Calculated properties

trigonal CaAs2O6 (space group P-31m, No. 162) | HSE06 | calculated direct gap E_g^dir: 6.09 eV
SrZrN2 (space group P4/nmm) | r²SCAN+rVV10 | calculated direct gap E_g^dir: 1.68 eV
orthorhombic BeTiO3 (space group Pmc21, No. 26) | r²SCAN | net magnetic moment μ: 0.00 Bohr magnetons per atom
rhombohedral K4SeS (space group R-3m, No. 166) | HSE06 | calculated direct gap E_g^dir: 3.11 eV
tetragonal NaBa7Pt (space group I4mm, No. 107) | r²SCAN | crystallographic density D_x: 3.78 g/cm3 | cohesive energy (E_coh): 2.57 eV/atom
hexagonal NbSbHS2 (space group P-6m2, No. 187) | vdW-DF-cx | volume per atom: 18.5 Å^3/atom
rhombohedral Na3HoCl6 (space group R3, No. 146) | HSE06 (remark: 4f levels left out) | calculated direct gap E_g^dir: 6.95 eV
orthorhombic Tl2BiBr5 (space group Pnma, No. 62) | r²SCAN+rVV10 | crystallographic density D_x: 6.72 g/cm3 | signed distance to the hull of all other phases (positive above): -19 meV per atom | cohesive energy (E_coh): 2.76 eV/atom
orthorhombic Ca3Cu2FeN4 (space group Pmmm, No. 47) | r²SCAN | enthalpy of formation: -0.55 eV/atom
hexagonal AgNbS2 (space group P63mc, No. 186) | r²SCAN+rVV10 | net magnetic moment μ: 0.00 Bohr magnetons per atom
rhombohedral NaSn2Sb2 (space group R-3m, No. 166) | r²SCAN+rVV10, harmonic | r2SCAN wavenumber of the lowest Γ-point optical phonon (negative when imaginary): 28 cm⁻¹ | highest Γ-point phonon frequency without LO-TO splitting (r2SCAN): 153 cm⁻¹ | min. cell-doubling phonon freq. (r2SCAN, imaginary as negative): 15 cm⁻¹ | wavenumber of the largest imaginary mode at the r²SCAN level (written as negative, 0 if absent): 0 cm⁻¹ | maximum phonon energy ħω_max (r²SCAN): 163 cm⁻¹ | mean vibrational frequency from the r²SCAN functional: 103 cm⁻¹
TiVH2 (space group P2/m) | r²SCAN | net magnetic moment μ: 0.00 Bohr magnetons per atom